Within RPBE//rev-vdW-DF2, the reaction Al(hfac)(CH3)2* → Al(CH3)2* + hfac* on Ru(0001) (hfac: hexafluoroacetylacetonate) (remark: only an estimate, as no saddle converged; further bonds break past the saddle; the reactant is unbound in this method, so this means little) is found to have an activation barrier from the adsorbed reactant of 0.85 eV. Within r²SCAN+rVV10, the reaction W(CO)6 → W(CO)5* + CO on non-crystalline Si3N4 with 4.3 surface NH2 and 4.3 surface NH per square nanometer (cell footprint 1.16 nm²) (remark: not checked against measurements; its edge-sharing tetrahedra may be unusually reactive; one patch of a glass that a learned potential made; the slab has a lower form) is found to have a reaction energy (from the separated reactants to the adsorbed products) of -0.28 eV, a reaction energy (from the separated reactants to the separated products) of 0.05 eV and a desorption energy of the gaseous product of 0.32 eV. Within DFT-r2SCAN, germanium on silicon's site with extra hydrogen near the interface of amorphous SiO2 on amorphous InGaZnO4, model 2 (distance from interface 1 into the amorphous SiO2: 2.5 Å) (remark: one site in one model; not checked against measurements) is found to have a passivation reaction energy (negative if exothermic) exchanging atoms with H2 molecules (Fermi level at mid-gap of amorphous InGaZnO4) of -1.15 eV. SiCH₃* + H* → CH₄* + Si* on an Si-terminated Mo₃Si(110) slab was studied in optB88-vdW//rev-vdW-DF2 (remark: not checked against measurements), where its reaction energy (each species adsorbed separately) equals -0.14 eV.